crystal; system; functional; remark; result
thermally driven Mo ALD on Mo(321) with a dose of Mo(N(CH3)2)4 followed by a dose of Si2H6; doses: 10 Pa for 2 s then 100 Pa for 10 s, with 5 s purges; a mean-field microkinetic model on rev-vdW-DF2 (worse than guessing on published processes); "this model missed its lab check; every site acts as a step edge in the model; the model has no sink for the precursor's carbon, so any that stays limits growth; saturation is unsure, as dense layers rebuild the surface; no growth of Mo, with solid Si3N4 favoured; that may be false, as this functional puts deposition too far uphill"; net Mo growth per cycle (200 °C) 0.00 atoms/nm²
thermal ALD of MoSi2 on Si-terminated tetragonal MoSi2(112) from MoBr4, then Si3H8; doses: 10 Pa for 2 s then 100 Pa for 10 s, with 5 s purges; a mean-field microkinetic model on r2SCAN+rVV10//rev-vdW-DF2 (worse than guessing on published processes); "this model missed its lab check; growth from the precursor alone may be false; some by-products' volatility is assumed; saturation is unsure, as dense layers rebuild the surface; no growth of MoSi2; that may be false, as this functional puts deposition too far uphill"; "net Mo growth per cycle (100 °C) 0.00 atoms/nm²; net Si growth per cycle (100 °C) 0.00 atoms/nm²; net Mo growth per cycle (200 °C) 0.00 atoms/nm²; net Si growth per cycle (200 °C) 0.00 atoms/nm²"
thermal ALD of Mo3Si on Si-terminated Mo3Si(110) using MoF5, SiCl4 and H2 in sequence; doses: 10 Pa for 2 s then 100 Pa for 10 s then 100 Pa for 10 s, with 5 s purges; a mean-field microkinetic model on optB88-vdW//rev-vdW-DF2 (worse than guessing on published processes); "this model missed its lab check; growth from the precursor alone may be false; saturation is unsure, as dense layers rebuild the surface; no growth of Mo3Si; that may be false, as this functional puts deposition too far uphill; a gap in growth may be false, as a full layer can jam in the model"; "net Mo growth per cycle (200 °C) 0.00 atoms/nm²; net Si growth per cycle (200 °C) 0.00 atoms/nm²"